rhombohedral Cd2Li2NAs (space group R3m, No. 160) was studied in PET-OMat-S (machine-learned potential), where its lowest optical phonon at the zone centre (negative if imaginary) equals 69.65 cm⁻¹.

Within DFT (PBEsol), AuZn (space group Fd-3m) (on the lattice of LiZn) is found to have a lowest optical phonon at the zone centre (negative if imaginary) of 151.4 cm⁻¹.

Within DFT (PBEsol), rhombohedral SbGaAs2 (space group R3m, No. 160) is found to have a lowest optical phonon at the zone centre (negative if imaginary) of 25.89 cm⁻¹.

tetragonal BeHgS2 (beryllium mercury sulfide) (space group P4/mmm, No. 123) was studied in PET-MAD-S 1.6 (machine-learned potential), where its lowest optical phonon at the zone centre (negative if imaginary) equals -368.5 cm⁻¹.

MgAs2O6 (space group Cmmm) was studied in MACE-MPA-0 (machine-learned potential), where its lowest optical phonon at the zone centre (negative if imaginary) equals 43.17 cm⁻¹.

Within PET-OMat-S (machine-learned potential), cubic Nd-La-Cr-Ga compound NdLaCrGa6 (space group F-43m, No. 216) is found to have a lowest optical phonon at the zone centre (negative if imaginary) of 70.88 cm⁻¹.

rhombohedral GaAlSb2 (gallium aluminum antimonide) (space group R3m, No. 160) (+1.2% biaxial strain in the (0001) plane) was studied in DFT (PBEsol), where its lowest optical phonon at the zone centre (negative if imaginary) equals 43.73 cm⁻¹.

trigonal ZnHgSeTe (space group P3m1, No. 156) (on the lattice of CdZnSeTe) was studied in WC, where its lowest optical phonon at the zone centre (negative if imaginary) equals 23.82 cm⁻¹.

Within PBE+D3(BJ), trigonal In2AlAs3 (indium aluminum arsenide) (space group P3m1, No. 156) is found to have a lowest optical phonon at the zone centre (negative if imaginary) of 32.49 cm⁻¹.

hexagonal SrAlSi (strontium aluminum silicide) (space group P-6m2, No. 187) was studied in DFT (r2SCAN), where its lowest optical phonon at the zone centre (negative if imaginary) equals 120.5 cm⁻¹.

Within MACE-MPA-0 (machine-learned potential), monoclinic Ba-Zr-Al compound BaZrAl8 (space group C2/m, No. 12) is found to have a lowest optical phonon at the zone centre (negative if imaginary) of 47.26 cm⁻¹.

Within MACE-MPA-0 (machine-learned potential), monoclinic Au-Cu-Sn compound AuCu3Sn4 (space group C2/m, No. 12) is found to have a lowest optical phonon at the zone centre (negative if imaginary) of 45.98 cm⁻¹.

tetragonal HfZrN2 (hafnium zirconium nitride) (space group P4/mmm, No. 123) was studied in DFT (LDA), where its lowest optical phonon at the zone centre (negative if imaginary) equals 180.7 cm⁻¹.

Within DFT (PBE), SiO2 (space group I41/amd) (-2.4% uniaxial strain along [100]) is found to have a lowest optical phonon at the zone centre (negative if imaginary) of 328.9 cm⁻¹.

NiTa2 (space group Fm-3m) was studied in DFT (r2SCAN), where its lowest optical phonon at the zone centre (negative if imaginary) equals 157.1 cm⁻¹.

Within SevenNet-l3i5 (machine-learned potential), Hg2SSe (space group P63mc) is found to have a lowest optical phonon at the zone centre (negative if imaginary) of 19.02 cm⁻¹.

Within DFT (PBE), B2NP (space group R3m) (+2% biaxial strain in the (0001) plane) is found to have a lowest optical phonon at the zone centre (negative if imaginary) of 294.7 cm⁻¹.

Within PET-OMat-S (machine-learned potential), monoclinic Ca2HfPtO6 (calcium hafnium platinum oxide) (space group C2/m, No. 12) is found to have a lowest optical phonon at the zone centre (negative if imaginary) of 69.53 cm⁻¹.

WO3 (space group P4/nmm) (+1.6% biaxial strain in the (001) plane) was studied in DFT (LDA), where its lowest optical phonon at the zone centre (negative if imaginary) equals -239.2 cm⁻¹.

Within PBE+D3(BJ), trigonal PbHfN2 (lead hafnium nitride) (space group P3m1, No. 156) is found to have a lowest optical phonon at the zone centre (negative if imaginary) of 51.87 cm⁻¹.

Within DFT (PBEsol), tetragonal Nb2CN (space group P4/mmm, No. 123) is found to have a lowest optical phonon at the zone centre (negative if imaginary) of 162.1 cm⁻¹.

Na2O (space group Fm-3m) was studied in DFT (r2SCAN), where its lowest optical phonon at the zone centre (negative if imaginary) equals 245.6 cm⁻¹, its mean electronic relative permittivity equals 2.860, its long-wavelength refractive index (mean over directions) equals 1.691 and its birefringence (extraordinary less ordinary index) equals 0.000.

hexagonal H4PF (space group P63mc, No. 186) was studied in DFT (PBE), where its lowest optical phonon at the zone centre (negative if imaginary) equals 39.10 cm⁻¹, its mean electronic relative permittivity equals 2.081, its long-wavelength refractive index (mean over directions) equals 1.442 and its birefringence (extraordinary less ordinary index) equals -0.003.

Within DFT (PBEsol), rhombohedral Sr3LaSi8 (strontium lanthanum silicide) (space group R32, No. 155) is found to have a lowest optical phonon at the zone centre (negative if imaginary) of 48.43 cm⁻¹.

A 2D sheet of BiSbTe3 (-3% biaxial strain in its plane) was studied in PET-OMAD-S+D3(BJ) (machine-learned potential), where its lowest optical phonon at the zone centre (negative if imaginary) equals 42.29 cm⁻¹.

Within DFT (LDA), NaK3S2 (space group Fd-3m) is found to have a lowest optical phonon at the zone centre (negative if imaginary) of -117.0 cm⁻¹, a mean electronic relative permittivity of 3.754, a long-wavelength refractive index (mean over directions) of 1.937 and a birefringence (extraordinary less ordinary index) of 0.000.

rhombohedral In-Al compound InAl (space group R-3m, No. 166) was studied in PET-MAD-S 1.6 (machine-learned potential), where its lowest optical phonon at the zone centre (negative if imaginary) equals 57.43 cm⁻¹.

rhombohedral Ga2AsSb (space group R3m, No. 160) (on the lattice of In2AsSb) was studied in DFT (PBE), where its lowest optical phonon at the zone centre (negative if imaginary) equals 54.34 cm⁻¹.

Within BLYP, a sheet of TaTe2 is found to have a lowest optical phonon at the zone centre (negative if imaginary) of 100.4 cm⁻¹.

Within SevenNet-0 (machine-learned potential), trigonal GaIn3N3As (space group P3m1, No. 156) (-1% biaxial strain in the (11-20) plane) (remark: doubtful: it relaxed to a cell whose proportions differ from the given one's by over 8%) is found to have a lowest optical phonon at the zone centre (negative if imaginary) of 28.19 cm⁻¹.

Within PET-OMat-S (machine-learned potential), a 2D sheet of diantimony tritelluride (+1.6% uniaxial strain along a shortest lattice vector) is found to have a lowest optical phonon at the zone centre (negative if imaginary) of 44.32 cm⁻¹.

Within DFT (PBE), B2 VRu (space group Pm-3m) (-1% biaxial strain in the (001) plane) is found to have a lowest optical phonon at the zone centre (negative if imaginary) of 65.09 cm⁻¹.